Calculated properties

Compound & Space group & Method & Remark & Calculated min. direct gap [eV] \\
\hline
LiNdCu2O4 & P4/mmm & DFT-r2SCAN & 4f levels left out & 0.95 \\